Calculated properties

formula, space group, system, functional, remark, result
the reaction Al(N(CH3)2)3* + ZrCp2Cl2* → Al(N(CH3)2)3Cl* + ZrCp2Cl* on Al-terminated D023-ZrAl3(110), -, -, optB88-vdW//rev-vdW-DF2, the same calculation in rev-vdW-DF2 missed its lab check, activation barrier from the separately adsorbed reactants 1.20 eV
4H-SiC, P63mc, "Al on Si's site next to B on Si's site, in its lowest form at each charge", HSE, the pair may not be bound; not checked against measurements, "lowest principal value of the elastic dipole (positive if it expands the crystal) (charge -2, Fermi level at the valence band top) -6.4 eV; middle principal value of the elastic dipole (positive if it expands the crystal) (charge -2, Fermi level at the valence band top) -5.4 eV; highest principal value of the elastic dipole (positive if it expands the crystal) (charge -2, Fermi level at the valence band top) 2.1 eV"
RuOF4 on Ru(0001) with 11.8 preadsorbed F atoms per nm², -, supercell area of 1.02 nm², rev-vdW-DF2, -, net Bader charge on the adsorbate 0.03 e; work function change on adsorption 0.14 eV; highest harmonic wavenumber of the adsorbate 1061 cm-1
ZrO2, "Pca2_1, orthorhombic", "polar o-phase (b < c < a setting), (110)[001] shear, remaining stresses relaxed", r²SCAN, on a k-mesh that may miss the band edges, computed band gap (at 0% shear strain) 4.39 eV; computed band gap (at 1.4% shear strain) 4.39 eV; computed band gap (at 3.5% shear strain) 4.36 eV; computed band gap (at 5.2% shear strain) 4.33 eV; computed band gap (at 6.1% shear strain) 4.32 eV; computed band gap (at 7% shear strain) 4.31 eV
a-In-Zn-O (cation ratio In:Zn = 2:1), -, "O atom (bonded to 3 In and 2 Zn; to 3 In and 1 Zn without the defect; 3.93 Å from the defect) at an O vacancy (charge +2; the missing O was bonded to 2 In and 2 Zn; nearest metals Zn at 2.0 Å, In at 2.2 Å, Zn at 2.3 Å, In at 2.4 Å and In at 3.6 Å)", HSE06 on r2SCAN geometries, such values missed their lab check; a learned potential made the glass; includes a lasting rearrangement of the glass, quadrupole coupling C_Q of ¹⁷O -1.83 MHz
amorphous In-Ga oxide (In:Ga = 1:5), -, "O atom (bonded to 1 In and 2 Ga; 3.87 Å from the defect) at an O vacancy holding one H (charge -1; as H on metal; the missing O was bonded to 1 In and 2 Ga; nearest metals Ga at 1.7 Å, In at 1.8 Å, Ga at 2.2 Å, Ga at 3.2 Å and Ga at 3.3 Å)", HSE06 on r2SCAN geometries, "such values missed their lab check; a learned potential made the glass; metals trap two of the electrons, and in HSE06 such forms are almost never as stable as charge +1; the sign means little, as η is near 1", quadrupole coupling C_Q of ¹⁷O -5.27 MHz
"fluorine interstitial (F_i) in low-density amorphous InGaZnO4, density 5.53 g/cc", -, site mean, HSE06 (relaxed in HSE06) + transition-state theory with r2SCAN prefactors, a learned potential made the glass; not checked against measurements; a lower hop is often missed; one hop doesn't show how mobile it is, "log10 of the lowest-barrier hop's rate per second (charge -1, F moves to another place, at 100 °C) -2.1; log10 of the lowest-barrier hop's rate per second (charge -1, F moves to another place, at 250 °C) 2.2; log10 of the lowest-barrier hop's rate per second (charge -1, F moves to another place, at 400 °C) 4.6"
m-HfO2, -, "In_Hf-H_i, μ_tot(q = +1) = 1 μB, μ_tot(q = 0) = 0 μB", HISS, such values missed their lab check, vertical emission energy if radiative (electron capture at charge +1) 4.07 eV
TaB2, "P6/mmm, hexagonal", "Pd diffusing by the vacancy mechanism, substituting for Ta, as a complex with a vacant Ta site", RPBE on r2SCAN geometries, not checked against measurements, solute-vacancy binding energy (positive if they attract) 0.10 eV
a-Ga-Zn-O (cation ratio Ga:Zn = 1:2), -, "Ga atom (bonded to 4 O; 3.79 Å from the defect) at interstitial H (charge +1; as a hydroxyl; nearest metals Zn at 2.3 Å, Zn at 2.4 Å, Ga at 2.5 Å, Zn at 2.8 Å and Zn at 3.0 Å)", r²SCAN, such values missed their lab check; a learned potential made the glass, quadrupole coupling C_Q of ⁷¹Ga 22.8 MHz; field-gradient asymmetry η 0.36
amorphous SiO2 with 1.4 free OH per nm², -, "etch step (*O)3SiF + H2O(g) → (*O)2SiF(OH) + *OH (H2O breaking the Si-O back bond), at the Si that starts bonded to F at 1.58, O at 1.63, O at 1.63 and O at 1.65 Å, whose 1.65 Å bond breaks, 1.45 nm² cell", r2SCAN+rVV10, "one patch of a glass that a learned potential made; one site of one small amorphous model; the surface is metastable, as it has a lower form", zero-point correction to the activation barrier (from the adsorbed state) -0.07 eV; zero-point correction to the transition-state energy (relative to the separated reactants) 0.07 eV; zero-point correction to the adsorption energy before reaction 0.14 eV; zero-point correction to the reaction energy (from the separated reactants to the product) 0.11 eV
α-Al2O3, -, "N_O-Zr_Al, charge 0, C1 symmetry, local vibrational mode: the only one, mainly a stretch of Zr-N", RPBE at r2SCAN's lattice, "its lab check passed, but had no case like this", harmonic wavenumber 966 cm-1
reaction Al(CH3CH(CH2)CH3)2(Me-amd)* → Al(CH3CH(CH2)CH3)2* + Me-amd* on Al-terminated NiAl(100), -, "Me-amd: N,N'-dimethylacetamidinate", optB88-vdW//rev-vdW-DF2, this method puts whole depositions too far uphill, reaction energy (each species adsorbed separately) -0.20 eV
bare β-Ga2O3(010), -, "surface O atom (bonded to Ga, and to Si of the adsorbate; 0.5 Å above the adsorbate-free surface's top heavy atom) beside reacted SiH2I2 (split into SiH2 (on O) and 2 × I (on Ga)), coverage 0.73 per nm²", PBEsol ΔSCF on r2SCAN+rVV10 geometries, "its lab check passed, but had no case like this; the surface is metastable, as it has a lower form; other products may be lower", "core-level O 1s binding energy (from the vacuum level of the adsorbate-free surface, calibrated to one measured line) 537.33 eV; core-level O 1s binding-energy shift (relative to the substrate's own line) 0.91 eV"
SiO2/4H-SiC(1-100) stack, -, Si atom (bonded to 3 C at 1.89 to 1.95 Å and 1 Si at 2.51 Å; 1.5 Å from the defect's centre; 1.1 Å into the 4H-SiC from the interface) at an O vacancy (charge 0; 0.3 Å into the amorphous SiO2 from the interface) in a stack, HSE, one small model of the interface, intrinsic-atomic-orbital (IAO) charge of Si (ground state) 0.74 e
the aqueous cleavage of the Si-H bond of Si(SiH3)3-H (a cluster model of silicon) by HF2⁻, -, "1 further explicit water, etchant at 1 mol/L, associative path", ωB97M-V/SMD//B3LYP-D4, "this method missed its lab check; with so few waters the separated reactants lie too high, so the etchant seems too reactive", electronic energy of the reactant complex relative to the separated reactants -18.9 kJ/mol; electronic energy of the first transition state relative to the separated reactants (Si-F forms) 14.1 kJ/mol; electronic energy of the intermediate relative to the separated reactants (adduct) 9.2 kJ/mol; electronic energy of the product complex relative to the separated reactants -71.0 kJ/mol
"Sn-substituted R3m InGaZnO4 (Zn-site fraction 4%, dopant density 4.9×10²⁰ cm⁻³)", -, "layered Ga/Zn ordering, periodically repeated neutral impurities, r2SCAN lattice of the pure host crystal, spin-orbit coupling not included", TASK on r2SCAN geometries, the same calculation in HSE06 missed its lab check, optical effective mass along c (undoped host with as many electrons in rigid bands) 0.444 m_e; optical effective mass perpendicular to c (undoped host with as many electrons in rigid bands) 0.415 m_e
CH3CHI adsorbed on Rh(111) precovered with 1.9 acac per nm², -, "1.57 nm² cell, acac: acetylacetonate", r2SCAN+rVV10//rev-vdW-DF2, the same calculation in rev-vdW-DF2 missed its lab check on clean surfaces; the slab's lower magnetic state isn't used, "formation energy (against CH4(g), HI(g) and H2(g)) 0.52 eV"
elementary step Si3H8(ads) + Cl(ads) → SiH3SiH2SiH2(ads) + HCl(ads) on Si-terminated NiSi2(111) at a precoverage of 8.7 Cl nm⁻², -, supercell area of 1.15 nm², optB88-vdW//rev-vdW-DF2, "the same calculation in rev-vdW-DF2 missed its lab check on clean surfaces' barriers; the surface itself rearranges; the layer rearranges into a higher form than its reference, and a lower one may exist; the barrier may be too high, as the path starts above the reactants' lowest state; only an estimate, as no saddle converged", activation barrier from the separately adsorbed reactants 2.60 eV; reverse activation barrier from the separately adsorbed products 1.87 eV
the third transition state in the aqueous cleavage of the Si-O bond of Si(OH)F2-OSiH3 (a cluster model of SiO2) by acid hydrolysis with H3O⁺, -, "4 further explicit waters, etchant at 1 mol/L, associative path; at this point: H transfer", ωB97M-V/SMD//B3LYP-D4, -, Si-O Wiberg bond order (bond to the leaving group) 0.47; intrinsic atomic orbital charge on the central Si 1.98 e; intrinsic atomic orbital charge on the leaving O -0.93 e
the reactant complex of the gas-phase protolysis Ta(CH3)3Cl2 + CH3CH2OH → Ta(CH3CH2O)(CH3)2Cl2 + CH4, -, singlet, ωB97X-D3(BJ), -, Ta-C distance (bond that the reaction breaks) 2.18 Å; Ta-C Mayer bond order (bond that the reaction breaks) 1.03; H-O distance (bond that the reaction breaks) 0.97 Å; H-O Mayer bond order (bond that the reaction breaks) 0.94; Ta-O distance (bond that the reaction forms) 2.46 Å; Ta-O Mayer bond order (bond that the reaction forms) 0.24
wurtzite GaN, P63mc, "Cd on Ga's site next to Mn on Ga's site, charge 0, spin 3/2, about Cs symmetry, nucleus: Mn with 4 N at 1.79 to 1.94 Å, part of the defect and with the most spin", r2SCAN on HSE06 geometries, "not checked against measurements; the sign means little, as η is near 1", quadrupole coupling eQVzz/h of ⁵⁵Mn 63.8 MHz
amorphous In-Zn oxide (In:Zn = 1:5), -, "O atom (bonded to 4 Zn; 3.05 Å from the defect) at an O vacancy (charge +2; the missing O was bonded to 4 Zn; nearest metals Zn at 2.2 Å, Zn at 2.2 Å, Zn at 2.3 Å, Zn at 2.6 Å and In at 2.9 Å)", HSE06 on r2SCAN geometries, such values missed their lab check; a learned potential made the glass, quadrupole coupling C_Q of ¹⁷O 4.49 MHz
reaction ScI* + H* → Sc* + HI* on Sc/Si-terminated ScSi(010) (axes c < a < b), -, -, RPBE//rev-vdW-DF2, a lower minimum lies just before the saddle; the saddle is mainly another motion than the bond's breaking, activation barrier from the separately adsorbed reactants 2.95 eV
a free-standing (110) film of 6 cation layers cut from rutile (P42/mnm) GeO2, -, "2×1 cell, bare, doped with 2 Y for Ge and 1 O vacancy per 36 Å² cell, dopants in the middle layers", one-shot HSE06 on r2SCAN+rVV10 orbitals and geometries, not checked against measurements, solution energy (taking up bixbyite Y2O3 and giving off rutile GeO2) 1.106 eV per Y
Pca2_1 HfO2 (111) slab in vacuum (6 cation layers), -, "polar axis c, 1 OH⁻ on the positive face and 1 H⁺ on the negative face, with 2 Y for Hf and 1 O vacancy per 45 Å² cell, dopants in the middle layers", one-shot HSE06 on r2SCAN+rVV10 orbitals and geometries, not checked against measurements; sensitive to the arrangement of H; the k-mesh can miss a band edge, ionisation energy (polarization's positive face) 7.29 eV; ionisation energy (polarization's negative face) 6.72 eV; electron affinity (polarization's positive face) 1.66 eV; electron affinity (polarization's negative face) 1.09 eV; computed band gap (counting any surface states) 5.63 eV
Si–Si bond oxidation by H2O2 in the presence of NH3 in water (SiH(SiH3)F-SiH3 cluster model of Si), -, "3 extra waters included explicitly, relative to the preassociated etchant at 1 M, multistep oxidation path", r2SCAN-D4/SMD//B3LYP-D4, this method missed its lab check, "Gibbs energy of the reactant complex relative to the separated reactants (25 °C) 19.0 kJ/mol; Gibbs energy of the intermediate relative to the separated reactants (adduct, 25 °C) 0.1 kJ/mol; Gibbs energy of the second transition state relative to the separated reactants (Si-O forms, Si-Si breaks, O-O breaks and 2 H transfers, 25 °C) -3.6 kJ/mol; Gibbs energy of the product complex relative to the separated reactants (25 °C) -508.1 kJ/mol"
"AlCl2I on η2-CuAl(001), Al/Cu termination, axes chosen so that b < c < a", -, -, optB88-vdW//rev-vdW-DF2, the same calculation in rev-vdW-DF2 missed its lab check, "adsorption energy (negative if bound) -2.39 eV; formation energy (against Al(s), HCl(g), HI(g) and H2(g)) -5.55 eV"
AlN, -, "Li_Al defect, μ_tot(q = 0) = 2 μB, μ_tot(q = -1) = 1 μB", DD-r2SCAN, "such barriers missed their lab check, and real ones can be far lower", Marcus capture barrier (hole capture at charge -1) 0.17 eV
HfSi2, "Cmcm, orthorhombic", "freestanding 1.09-nm-thick (001)-oriented thin film, 6-atomic-layer film with current flowing along [1-10] at 300 K", PBEsol + non-self-consistent spin-orbit coupling on rescaled r2SCAN geometries, not checked against measurements, ballistic conductance per width 3.85 G₀/nm; ballistic conductance per cross-sectional area 0.275 ×10¹⁵ S/m²; ratio to the bulk's ballistic conductance per area 1.08; ratio to the bulk's conductivity (at the same constant relaxation time) 1.21
BP, F-43m, "N on P's site at the coherent twin boundary on (111), a rotation twin, charge 0", r2SCAN (VASP), -, Bader charge of N (on the site nearest the fault plane) -2.0 e; shortest N-B distance (on the site nearest the fault plane) 1.705 Å; displacement of N off its site (on the site nearest the fault plane) 0.01 Å; Bader charge of N (far from the fault) -2.0 e; shortest N-B distance (far from the fault) 1.703 Å; displacement of N off its site (far from the fault) 0.00 Å
polar Pca2₁ phase of ZrO2 with 6.25 cat.% Sr and compensating vacancies on 3.12% of O sites, -, "epitaxial constraint: polar phase (001), biaxial strain 0%, orientation of lowest energy for this phase, 1 SQS, Zr30Sr2O62", LDA, not checked against measurements, shortest edge of the pseudocubic cell 5.022 Å; middle edge of the pseudocubic cell 5.081 Å; longest edge of the pseudocubic cell 5.233 Å